DFT results

Within r2SCAN, Ca5(O2)(PO4)3 in P63/m is found to have a magnetization of 0.044 T and a spin polarization at the Fermi level of -100 %. RbCuSb₂Cl₈ in P1̄, No. 2 was studied in r2SCAN+rVV10, where its magnitude of the Cu quadrupole coupling constant equals 46.4 MHz, its position of the highest-frequency peak in the copper NQR spectrum equals 23.6 MHz, its electric field gradient Vzz at Sb equals -20.4 ×10²¹ V/m², its ηQ(Sb) equals 0.38, its magnitude of the Sb quadrupole coupling constant equals 268 MHz and its position of the highest-frequency peak in the antimony NQR spectrum equals 78.3 MHz. Within r2SCAN, TaVMo₂ in P4/mmm, No. 123 is found to have a DOS at the Fermi level of 0.62 per eV per atom. Within r2SCAN, Sr₂Rh₅Sn₄ in Fmmm, No. 69 is found to have a maximum ρλ over the transport axes of 53.1 ×10⁻¹⁶ Ω m².